DFT results

HSE06 hybrid DFT gives CuAlTe2 [Fdd2] a calculated bandgap of 2.20 eV. As measured, CuAlTe2 (chalcopyrite, I-42d) has a band gap of 2.06 eV (300 K).
r2SCAN meta-GGA gives Br_{Cl} in Cs2NaUCl6 [#225] (1 in 18) a total magnetization of the cell of 9 μB and a largest atomic spin magnetic moment of 2.694 μB.